Ba<sub>2</sub>Sr<sub>2</sub>N<sub>2</sub>FBr [P2/m]; DFT (PBEsol) (remark: doubtful: the cell and its end members may not have kept one structure); energy of mixing from Ba4N2FBr and Sr4N2FBr in the R-3m structure 26.22 meV/atom